Calculated properties

tetragonal BAlP$_2$ (space group P$\bar{4}$m2, No. 115), +4.5% shear strain between [110] and [001]
functional: HSE06@PBE
theoretical direct gap E$_g$,dir: 1.411 eV

monoclinic PbCdSe$_2$ (space group Cm, No. 8)
functional: LDA
remark: doubtful
hole effective mass (harmonic mean over directions): 0.343 m_0